Calculated properties

Al(C2H5)F2 on aluminum-terminated D0₂₃-structured ZrAl3(110) by rev-vdW-DF2 (remark: this method missed its lab check on binding energies) → harmonic Gibbs free energy of adsorption at 10 Pa and 200 °C -0.70 eV, harmonic Gibbs free energy of adsorption at 10 Pa and 300 °C -0.42 eV, harmonic Gibbs free energy of adsorption at 10 Pa and 400 °C -0.14 eV
β-Si3N4(10-10) with 4.5 NH2 and 4.5 NH per nm², band of the antisymmetric N-H stretch of weakly hydrogen-bonded NH2 bonded to Si (one mode per cell) at the reacting site after the step N-H* + Hf(NMe2)4 → N-Hf(NMe2)3* + HNMe2, 1.3 nm² cell by DFT (PBEsol) (remark: the product may have lower forms) → bond length averaged over the stretching bonds 1.029 Å
a-In-Zn-O (cation ratio In:Zn = 2:1), O atom (bonded to 2 In and 1 Zn; 2.72 Å from the defect) at interstitial H (charge -1; as H on metal; nearest metals In at 1.8 Å, In at 2.0 Å, Zn at 2.9 Å, Zn at 3.1 Å and In at 3.4 Å) by r2SCAN meta-GGA (remark: not checked against measurements; a learned potential made the glass; usually not the lowest form at this charge; without the cell's charged background, about 0.2 eV higher per unit of positive charge; with the core hole its sign may differ) → initial-state O 1s core-level binding energy shift relative to the O average in the defect-free film -0.20 eV, defect-induced initial-state shift in the O 1s binding energy of the same atom -0.04 eV
a-In-Ga-O (cation ratio In:Ga = 1:2), O atom (bonded to 1 In and 2 Ga; 1.80 Å from the defect) at interstitial H (charge +1; as a hydroxyl; nearest metals Ga at 2.4 Å, Ga at 2.5 Å, In at 2.5 Å, Ga at 2.6 Å and In at 2.8 Å) by r2SCAN meta-GGA (remark: such values missed their lab check; a learned potential made the glass; the sign means little, as η is near 1) → ¹⁷O NMR quadrupolar coupling parameter C_Q 3.78 MHz, EFG tensor asymmetry 0.90
zircon-type ZrSiO4, Y_Zr–H_i pair, charge -1, spin 1/2, about C1 symmetry, nucleus: O with 1 Si at 1.61 Å and 2 Zr at 2.20 to 2.22 Å, 2.22 Å from the atom with the most spin by HSE06 hybrid DFT (remark: this charge is never the stable one) → oxygen-17 hyperfine interaction tensor eigenvalue closest to zero 2.73 MHz, ¹⁷O principal hyperfine coupling constant (middle by magnitude) 7.56 MHz, ¹⁷O principal hyperfine coupling constant (largest in magnitude) 8.01 MHz, core-polarisation term of the isotropic ¹⁷O HFCC 0.50 MHz
sixfold-coordinated site on ScF3(100), reaction Sc* + 3 F* + 3 CH3OH(g) → Sc vacancy + Sc(OCH3)3(g) + 3 HF(g) at a top Sc atom (originally bonded to 6 F), 1.62 nm² cell by RPBE//r²SCAN+rVV10 (remark: r2SCAN+rVV10 missed its lab check on which materials etch; includes a rearrangement of the surface; the vacancy's form may be peculiar to r2SCAN+rVV10) → total reaction energy per atom removed 5.92 eV
rhombohedral lanthanum aluminate (R-3c, no. 167), Co_Al, with the pure elements as reservoirs by r²SCAN with HSE06 band edges (remark: not checked against measurements) → formation energy with the Fermi level at midgap 5.20 eV, thermodynamically stable charge state at EF = E_VBM + Eg/2 0.00 e
amorphous In-Ga-Zn oxide (In:Ga:Zn = 2:3:1), O atom (bonded to 1 In and 2 Ga; to 2 In and 2 Ga without the defect; 3.28 Å from the defect) at an O vacancy holding one H (charge +1; as H on metal; the missing O was bonded to 1 In, 1 Ga and 2 Zn; nearest metals Zn at 1.9 Å, Zn at 2.0 Å, Ga at 2.1 Å, In at 2.4 Å and In at 3.3 Å) by HSE06 on r²SCAN geometries (remark: such values missed their lab check; a learned potential made the glass) → ¹⁷O NMR quadrupolar coupling parameter C_Q -3.03 MHz